First-principles data

Task: estimate the PBEsol result for a (111) film of Ir (about 11 Å thick, with Ru for the outermost Ir).
Answer: ⟨dNN⟩ 2.634 Å, distance between the outermost atomic planes 8.678 Å and separation between a replacement atom and the closest atom in the rest of the thin film 2.615 Å